{"compound": "hexagonal BN", "system": "C–vacancy pair moving on the N sublattice, q=0", "method": "DFT (r2SCAN)", "remark": "this method missed its lab check", "migration barrier (in all three dimensions) [eV]": 5.94}
{"compound": "BaCoN3", "space_group": "C2/m", "system": "(11-1) surface, ending in N over N and N, from the bulk band edges", "method": "DFT (r2SCAN)", "ionization potential [eV]": 3.22}
{"compound": "(100) AgCr₂S₄ surface", "space_group": "Fd3̄m", "system": "terminated by a half-occupied layer of Ag, with 2 S beneath", "method": "DFT (r2SCAN)", "mean surface energy [J/m²]": 0.67, "mean tensile surface stress averaged over directions [N/m]": 0.4}
{"compound": "Cu₂MgSiTe₄", "space_group": "I4̄2m", "system": "P_Si defect, growth conditions most conducive to defect formation", "method": "r2SCAN+rVV10 with HSE06 band edges", "formation energy with Fermi level in mid gap [eV]": 1.83}
{"compound": "Eu₂TeBr₂", "space_group": "R3̄m", "method": "r2SCAN+rVV10", "layer ionisation energy [eV]": 4.00, "layer electron affinity [eV]": 3.46, "layer net moment [μB per formula unit]": 14, "layer thickness between outermost nuclei [Å]": 6.95, "layer strain when freed [%]": -0.2, "layer spacing in the crystal [Å]": 9.88}
{"compound": "(105) Y₂CoC surface", "space_group": "Immm", "system": "terminated by a half-occupied layer of Y, with a half-occupied layer of CoC, a half-occupied layer of Y and Y beneath", "method": "r2SCAN+rVV10", "moment within spheres of topmost atoms (Co) [μB]": 0.49}
{"compound": "NbNiP₂", "space_group": "Pnma", "method": "DFT (r2SCAN)", "formation energy [eV/atom]": -0.80}
{"compound": "zinc-blende GaAs", "space_group": "F4̄3m", "system": "nearest-neighbor V_As–B_Ga pair", "method": "hybrid DFT (HSE06)", "remark": "B_Ga–v_As can rearrange into a lower defect", "metastable transition level above valence band (+3/+2) [eV]": 0.34, "metastable transition level below conduction band (+3/+2) [eV]": 1.01, "metastable transition level above valence band (+1/0) [eV]": 0.97, "metastable transition level below conduction band (+1/0) [eV]": 0.38}